Computed values

| Crystal | System | Functional | Remark | K_VRH [GPa] | Shear modulus G (VRH) [GPa] |
|---|---|---|---|---|---|
| tetragonal (P42/nmc) ZrO2 co-doped with Al on 6.25% and Sc on 6.25% of the cation sites, with compensating vacancies on 3.12% of the O sites | stress-free, Zr28Al2Sc2O62 SQS supercell, one configuration | r2SCAN+rVV10 | not checked against measurements; the tetragonal cell is distorted, and is tetragonal only on average | 204 | 78 |
| polar orthorhombic ZrO2 (space group 29) with a cation-site Te fraction of 3.12% | stress-free, Zr31TeO64 SQS supercell, one configuration | DFT-LDA | not checked against measurements | 221 | 108 |
| polar orthorhombic (Pca21) ZrO2 with Gd on 6.25% of the cation sites and Ta on 6.25% of the cation sites | stress-free, Zr28Gd2Ta2O64 SQS supercell, one configuration | DFT-LDA | not checked against measurements | 220 | 106 |
| polar orthorhombic HfO2 (space group 29) with a cation-site Si fraction of 3.12% | stress-free, Hf31SiO64 SQS supercell, one configuration | GGA-PBEsol | not checked against measurements | 204 | 103 |
| polar orthorhombic Hf0.5Zr0.5O2 (space group Pca2_1) with 6.25% of the cations replaced by V and 3.12% of the anions replaced by N | stress-free, Hf15Zr15V2O62N2 SQS supercell, one configuration | GGA-PBEsol | not checked against measurements | 186 | 97 |
| polar orthorhombic (Pca21) ZrO2 with Mg on 3.12% of the cation sites and Mo on 3.12% of the cation sites | stress-free, Zr30MgMoO64 SQS supercell, one configuration | r2SCAN meta-GGA | not checked against measurements | 171 | 98 |
| polar orthorhombic (Pca21) ZrO2 with Y on 6.25% of the cation sites and compensating vacancies on 1.56% of the O sites, with the dopants filling adjacent cation planes in turn, normal to the polar phase's b axis | stress-free, Zr30Y2O63 cell | HSE06 hybrid DFT | not checked against measurements | 200 | 99 |
| t-Hf0.5Zr0.5O2:Mn (P42/nmc) with 9.38% Mn on the cation sublattice and 4.69% charge-compensating V_O on the O sublattice | stress-free, Zr15Hf14Mn3O61 SQS supercell, one configuration | r2SCAN+rVV10 | not checked against measurements; the tetragonal cell is distorted, and is tetragonal only on average | 196 | 66 |
| polar orthorhombic Hf0.5Zr0.5O2 (space group 29) with cation-site Ni at 6.25% and compensating O vacancies on 3.12% of the O sublattice | stress-free, Hf15Zr15Ni2O62 SQS supercell, one configuration | r2SCAN+rVV10 | not checked against measurements | 211 | 98 |
| ZrO2 with the monoclinic P21/c structure and dual cation substitution by Sc (3.12%) and V (3.12%) | stress-free, Zr30ScVO64 SQS supercell, one configuration | r2SCAN+rVV10 | not checked against measurements | 167 | 83 |
| polar orthorhombic Hf0.5Zr0.5O2 (space group 29) with a cation-site Te fraction of 6.25% | stress-free, Hf15Zr15Te2O64 SQS supercell, one configuration | r2SCAN meta-GGA | not checked against measurements | 203 | 107 |
| Pca2_1 Hf0.5Zr0.5O2:(Al,Y) with 3.12% Al and 3.12% Y on the cation sublattice and 1.56% charge-compensating V_O on the O sublattice | stress-free, Hf15Zr15AlYO63 SQS supercell, one configuration | GGA-PBEsol | not checked against measurements | 201 | 98 |